## orthorhombic Y3GaSi (Cmmm)
r²SCAN results
spectral width of the hyperbolic regime: 0.00 eV
average interband dielectric loss factor ε″ over the 800–2500 nm band: 33

## monoclinic La6IrSe3S2 (C2/m)
r²SCAN+rVV10 results
wavelength of the reflectance dip: 580 nm
R at the reflectance dip: 13 %

## triclinic C13HF9N2 (P-1)
HSE06 results
calculated direct band gap: 3.99 eV
calculated Eg^SOC: 3.99 eV

## monoclinic NiP2O6 (C2/c)
r²SCAN+U results
effective electron mass at 8° to the a* axis: 47 m_0

## tetragonal LaMn2GeP (I4mm)
r²SCAN results
shortest Mn–P bond length: 2.45 Å
shortest Mn–Ge bond length: 2.51 Å
shortest La–Ge bond length: 3.21 Å

## CaTiSiO5 (C2/c)
r²SCAN shifted to the HSE06 gap results
refractive index n at 589 nm for polarisation normal to (100): 1.93
refractive index for 589 nm light polarised parallel to the b-axis: 1.94
c-axis refractive index at 589 nm: 2.11
expt.: refractive index 1.9 (sphene (titanite), at 589 nm, least principal value), refractive index 1.907 (sphene (titanite), at 589 nm, middle principal value)

## rhombohedral Mg2Pt3Sb (R-3m)
r²SCAN results
L*: 84
redness (a*): 0.00
b*: 11
chroma in the CIE L*a*b* colour space: 11

## Co2NiIr3 (Cmmm)
r²SCAN results
spontaneous magnetization: 0.13 T
P(EF): -10 %

## monoclinic Ta3Fe (P2_1/m)
r²SCAN results
free-carrier plasma frequency: 3.74 eV
vF,rms: 3.85 ×10⁵ m/s
figure of merit ρ0λ: 14.2 ×10⁻¹⁶ Ω m²
minimum plasma frequency: 2.29 eV
max. plasma freq.: 5.23 eV
ρλ along the most favorable axis: 7.71 ×10⁻¹⁶ Ω m²

## Sc3HfSb4 (Cmmm)
r²SCAN+rVV10 results
density of states at the Fermi level with spin-orbit coupling: 0.29 per eV per atom

## cubic Co2IrGa (F-43m)
r²SCAN with spin–orbit coupling results
magnetic polarization J (spin only): 0.84 T

## HoNiSi2 (Cmcm)
r²SCAN results
remark: metallic, and in good metals electrons carry most of the heat
κe (Wiedemann–Franz, 300 K): 40 W m⁻¹ K⁻¹
Pugh's ratio B/G: 1.85
longitudinal wave velocity: 5.63 km/s
shear-wave speed cs: 3.16 km/s
mean acoustic wave velocity: 3.51 km/s
θ_Debye: 416 K
minimum lattice contribution to the thermal conductivity: 1.1 W m⁻¹ K⁻¹